Calculated properties

With harmonic transition-state theory on rev-vdW-DF2, we obtain for the reaction AlH3(N(CH3)3)* → AlH2(N(CH3)3)* + H* on Al/Cu-terminated η2-CuAl(001) (axes b < c < a) (remark: this method missed its lab check on barriers) a log10(kf/s⁻¹) at 200 °C of 7.0, a log10(kf/s⁻¹) at 300 °C of 8.1, a log10(kf/s⁻¹) at 400 °C of 8.9, a common logarithm of the rate constant of the back reaction in s⁻¹ per site, at 300 °C and unit coverages of 9.7 and a log10 of the reactive sticking coefficient at 300 °C of 0.0.

With PBE0-D3(BJ) on r²SCAN+rVV10 geometries, we obtain for one He atom in a-Y2Si2O7 (at one cell's bottleneck, in a ring of 3 Y, 1 Si and 4 O atoms, centred 1.77 Å from the nearest atom of the undisturbed glass, closest contact He to O 2.12 Å) (remark: not checked against measurements; a learned potential made the glass; bonds of the glass change) an overall permeation barrier along the optimal minimum-energy path (MEP) through the glass, referenced to the isolated gas species of 0.89 eV and an energy barrier for diffusion along the easiest path through the glass (highest point minus lowest-energy site) of 0.86 eV.